DFT results

HISS run on Ga5P4Sb (R3m) finished: calculated band gap = 0.88 eV
hybrid DFT (HSE06) run on scandium cobalt boride ScCo3B2 (P6/mmm) finished: average DOS within approximately ±0.4 eV of the Fermi level = 0.251 states/eV per atom
PBEsol+D3 run on SnGe4C (I-4m2), under 3 GPa pressure finished: calculated band gap = 0.00 eV
r2SCAN+D3(BJ) run on LiTaIrAl (F-43m) (remark: without LO-TO splitting) finished: highest-frequency Γ mode without LO–TO splitting = 465 cm^-1
DFT-PBEsol run on Ru-Co-Ag compound RuCo2Ag (P3m1), under 9 GPa pressure finished: volume per atom = 12.3 Å^3/atom
MN12-SX run on yttrium lithium fluoride YLi5F8 (I-4m2), with the lattice vectors of LaLi5F8 finished: calculated band gap = 9.11 eV
hybrid DFT (HSE06) run on PbHfSe3 (P-1) (remark: without LO-TO splitting) finished: highest-frequency Γ mode without LO–TO splitting = 218 cm^-1
MACE-MPA-0+D3(BJ) (machine-learned potential) run on Li2ThBr6 (P-31m) (remark: without LO-TO splitting) finished: highest-frequency Γ mode without LO–TO splitting = 277 cm^-1
HISS run on manganese cobalt germanide Mn3Co4Ge2 (P-3m1) finished: average DOS within approximately ±0.2 eV of the Fermi level = 0.152 states/eV per atom, spin polarisation near the Fermi level = 22.07 %, max. atomic spin moment ms = 4.196 Bohr magnetons
vdW-DF2 run on yttrium silicide Y2Si3 (Fdd2), with the lattice vectors of Sc2Si3 finished: average DOS within approximately ±0.2 eV of the Fermi level = 0.344 states/eV per atom
DD-r2SCANH run on FrBrCl (C2/m), under 1 GPa pressure finished: calculated band gap = 4.37 eV
r2SCANh run on Ga2AlB3N2P4 (Cm), +1.5% biaxial strain in the (001) plane, other dimensions held finished: calculated minimum direct band gap = 0.978 eV
r2SCAN+D3(BJ) run on OsOBr2 (Immm), with the lattice vectors of OsOCl2 finished: mean NN distance = 2.164 angstrom, ⟨dNN⟩ (Br site, 2-fold coordination) = 2.485 angstrom
MACE-MPA-0 (machine-learned potential) run on cadmium niobium oxide Cd3Nb2O8 (C2/m) finished: volume per atom = 15.2 Å^3/atom
TPSS run on GaAl4As2P3 (I-4m2) finished: formation enthalpy = -0.55 eV/atom
DFT (LDA) run on Mo-Ru-Ag-Rh compound Mo2Ru3Ag2Rh (Amm2) finished: average DOS within approximately ±0.2 eV of the Fermi level = 0.725 states/eV per atom
PET-OMAD-S (machine-learned potential) run on Hf2PdN (R3m) finished: volume per atom = 14.8 Å^3/atom
HSE06+BSE run on cesium rubidium bromide CsRb2Br3 (P-3m1) finished: refractive index at 589 nm including excitonic effects = 1.783
DFT (r2SCAN) run on Si3Ni2 (I4/mmm) finished: lowest Γ-point phonon frequency excluding acoustic modes (imaginary reported as negative) = 144.4 cm^-1
hybrid DFT (HSE06) run on ordered Hf0.25Ti0.75P (Pm-3m) finished: lowest Γ-point phonon frequency excluding acoustic modes (imaginary reported as negative) = 104.3 cm^-1
DFT-PBEsol run on ordered Mn2Ga0.5Al0.5 (Cmmm), -1.2% (001) biaxial strain (remark: without LO-TO splitting) finished: highest-frequency Γ mode without LO–TO splitting = 382 cm^-1
DFT (r2SCAN) run on Al4CO4 (Cmc21), +1% uniaxial strain along [010] finished: distance from C to its farthest first-shell neighbor = 1.958 angstrom, mean transverse strain ε_trans = -0.261 %
SevenNet-l3i5 (machine-learned potential) run on rubidium magnesium cesium fluoride RbMgCsF4 (I4mm) finished: volume per atom = 18.4 Å^3/atom
PET-OMat-S (machine-learned potential) run on Sr-Cu-Bi compound SrCuBi (P-6m2) finished: G_VRH = 23.65 GPa, Young's modulus (Voigt–Reuss–Hill average) = 58.67 GPa, c11 = 86.18 GPa, c12 = 28.66 GPa, c13 = 17.32 GPa, c33 = 52.93 GPa